| formula | symmetry | system | functional | remark | result |
|---|---|---|---|---|---|
| half-Heusler IrHfAs | F-43m | - | SCAN+rVV10 | - | formation enthalpy -1.08 eV per atom |
| ZrReSi | P-62m | - | r2SCAN+D3(BJ)-ATM+SOC | - | density of states within about 0.2 eV of the Fermi energy 0.276 states/eV per atom |
| InHg2KSe4 | I222 | - | r2SCAN+D3(BJ)-ATM | without LO-TO splitting | top zone-centre optical mode 241 cm⁻¹ |
| ZnAu4Li3 | P4/mmm | - | hybrid DFT (HSE06) | - | theoretical band gap 0.00 eV |
| BeCd3S2Te2 | R3m | - | DFT (PBEsol) | without LO-TO splitting | top zone-centre optical mode 574 cm⁻¹ |
| LuAuSi | P63/mmc | on the lattice of LaAuSi | hybrid DFT (HSE06) | - | density of states within about 0.2 eV of the Fermi energy 0.387 states/eV per atom |
| HfTaNbC3 | P3m1 | +2.4% biaxial strain in the (11-20) plane | DFT (r2SCAN) | - | a-axis lattice constant 3.250 angstrom; unit cell dimension c 8.013 angstrom; crystal density 11.27 g/cm³; avg. NN distance rNN 2.261 angstrom; shortest C nearest-neighbour distance 2.232 angstrom; distance from carbon to the furthest atom in its first coordination sphere 2.364 angstrom |
| MgSrS2O8 | R-3 | (0001) plane strained biaxially by +3%, remaining dimensions unchanged | MACE-MPA-0 (machine-learned potential) | - | energy relative to the unstrained structure 9.562 meV per atom; direction-averaged in-plane stress σip (positive for tension) 3.793 GPa |